DFT results

formula, case, functional, remark, result
"freestanding HfO₂ membrane with (110) faces and 8 cation layers, derived from the polar oIII polymorph (Pca2_1)", "polar axis [001], Cl-substituted surfaces, 1 O per 36 Å² on each face exchanged for 2 Cl apiece", r²SCAN+rVV10, not checked against measurements, "effective co-ordination number of cation layer 1, counting inwards from each face and averaging the two 5.8; effective co-ordination number of cation layer 2, counting inwards from each face and averaging the two 6.3; effective co-ordination number of cation layer 3, counting inwards from each face and averaging the two 6.8; effective co-ordination number of cation layer 4, counting inwards from each face and averaging the two 6.8"
"freestanding ZrO₂ membrane with (111) faces and 5 cation layers, derived from the polar oIII polymorph (Pca2_1)", "polarization axis c, +1.5% applied biaxial strain, adsorbate-free", r²SCAN+rVV10, not checked against measurements, "effective co-ordination number of cation layer 1, counting inwards from the face with positive bound polarisation charge 5.5; effective co-ordination number of cation layer 2, counting inwards from the face with positive bound polarisation charge 6.5; effective co-ordination number of cation layer 3, counting inwards from the face with positive bound polarisation charge 6.4; effective co-ordination number of cation layer 4, counting inwards from the face with positive bound polarisation charge 6.5; effective co-ordination number of cation layer 5, counting inwards from the face with positive bound polarisation charge 5.6"